LiCuAl<sub>2</sub>S<sub>4</sub> in Pc by r2SCAN, averaged at 300 K, over all directions → direction-averaged hole mass 5.55 m0
CsZr<sub>2</sub>(AsO<sub>4</sub>)<sub>3</sub> in R-3c by r2SCAN+rVV10, averaged at 300 K → direction-averaged hole mass 14.68 m0
PbSn<sub>3</sub>(SO<sub>4</sub>)<sub>4</sub>F<sub>8</sub> in P1 by r2SCAN+rVV10, averaged at 300 K → direction-averaged hole mass 8.36 m0
ZnBeO<sub>2</sub> in Pna2<sub>1</sub> by r2SCAN, averaged at 300 K, over all directions → direction-averaged hole mass 2.36 m0
titanium(IV) iodate in P-1 by r2SCAN+rVV10, averaged at 300 K → direction-averaged hole mass 3.16 m0
Ga3AlO6 in Pna21 by r2SCAN+rVV10, averaged at 300 K → direction-averaged hole mass 11.26 m0
wurtzite beryllium telluride in P6<sub>3</sub>mc by r2SCAN, without spin-orbit coupling, averaged at 300 K, over all directions → direction-averaged hole mass 0.60 m0
BaGa4O7 in P63/m by r2SCAN, without spin-orbit coupling, averaged at 300 K, over all directions → direction-averaged hole mass 2.57 m0
GaVI<sub>2</sub>Br in Cmcm by r2SCAN+rVV10, without spin-orbit coupling, averaged at 300 K, over all directions → direction-averaged hole mass 1.67 m0
LuAcS<sub>3</sub> in Pnma by r2SCAN+rVV10, without spin-orbit coupling, averaged at 300 K, over all directions → direction-averaged hole mass 0.63 m0
cadmium chloride in P4<sub>2</sub>/mnm by r2SCAN+rVV10, averaged at 300 K → direction-averaged hole mass 1.48 m0
germanium dioxide in Pbca by r2SCAN+rVV10, averaged at 300 K → direction-averaged hole mass 2.91 m0
TiO2 in Pbcn by r2SCAN, averaged at 300 K, over all directions → direction-averaged hole mass 3.53 m0; vs experiment: TiO2 (anatase, I41/amd): hole mass 0.8 m_e (298 K)
CaMg<sub>7</sub>Ni<sub>2</sub>O<sub>10</sub> in C2/m by r2SCAN, without spin-orbit coupling, averaged at 300 K, over all directions → direction-averaged hole mass 19.49 m0
Na<sub>2</sub>Bi<sub>2</sub>HfTi<sub>2</sub>O<sub>10</sub> in P2<sub>1</sub>/c by r2SCAN+rVV10, without spin-orbit coupling, averaged at 300 K, over all directions → direction-averaged hole mass 6.36 m0
calcium oxide in P6<sub>3</sub>/mmc by r2SCAN, averaged at 300 K, over all directions → direction-averaged hole mass 1.16 m0
ordered Mg<sub>0.9375</sub>Zn<sub>0.0625</sub>S in Im-3m by r2SCAN, averaged at 300 K, over all directions → direction-averaged hole mass 1.01 m0
Sb(SO4)F3 in P213 by r2SCAN+rVV10, averaged at 300 K (remark: or more) → direction-averaged hole mass 50.00 m0
GaAl3Ge4As4O24 in Cmm2 by r2SCAN+rVV10, averaged at 300 K → direction-averaged hole mass 1.57 m0
InGa<sub>3</sub>(BO<sub>3</sub>)<sub>4</sub> in P2<sub>1</sub>/c by r2SCAN+rVV10, averaged at 300 K → direction-averaged hole mass 2.99 m0
Cu2MgSiS4 in Pmn21 by r2SCAN, averaged at 300 K, over all directions → direction-averaged hole mass 1.31 m0
TlGa<sub>3</sub>(BO<sub>3</sub>)<sub>4</sub> in P2<sub>1</sub>/c by r2SCAN+rVV10, averaged at 300 K → direction-averaged hole mass 3.03 m0
ZnBe3Se4 in Pmn21 by r2SCAN+rVV10, without spin-orbit coupling, averaged at 300 K, over all directions → direction-averaged hole mass 0.77 m0
BeGa<sub>2</sub>O<sub>4</sub> in R-3 by r2SCAN+rVV10, averaged at 300 K → direction-averaged hole mass 4.18 m0
Cs<sub>5</sub>HI<sub>4</sub> in P4/m by r2SCAN+rVV10, without spin-orbit coupling, averaged at 300 K, over all directions → direction-averaged hole mass 5.18 m0
AlSiO<sub>2</sub>(AsO<sub>4</sub>) in P2<sub>1</sub>2<sub>1</sub>2<sub>1</sub> by r2SCAN+rVV10, averaged at 300 K → direction-averaged hole mass 20.04 m0
Sr<sub>3</sub>C<sub>4</sub>Te in C2/m by r2SCAN, averaged at 300 K, over all directions → direction-averaged hole mass 0.78 m0
BiTiSbO<sub>6</sub> in P312 by r2SCAN+rVV10, without spin-orbit coupling, averaged at 300 K, over all directions → direction-averaged hole mass 0.68 m0
ZnCl2 in P42/mnm by r2SCAN+rVV10, averaged at 300 K → direction-averaged hole mass 1.71 m0
La3AgSiSe7 in P63 by r2SCAN+rVV10, without spin-orbit coupling, averaged at 300 K, over all directions → direction-averaged hole mass 1.54 m0
8H-silicon carbide by r2SCAN, averaged at 300 K, over all directions → direction-averaged hole mass 1.24 m0; vs experiment: SiC (4H, P63mc): hole mass 1 m_e (300 K)
Li<sub>3</sub>Zn<sub>2</sub>Be<sub>2</sub>Al<sub>3</sub>S<sub>10</sub> in I-42d by r2SCAN, averaged at 300 K, over all directions → direction-averaged hole mass 1.41 m0